First-principles data

DFT (PBEsol) gives Be2ZnCl6 (C222) a ΔE_f of -1.27 eV per atom. DFT (PBEsol) predicts that AgAlO2 (P63/mmc) has a lowest zone-centre optic mode frequency (negative when imaginary) of 48.64 cm⁻¹, a mean electronic dielectric constant ε_∞ of 5.955, a directionally averaged long-wavelength refractive index of 2.440 and a refractive index difference n_e − n_o of -0.174.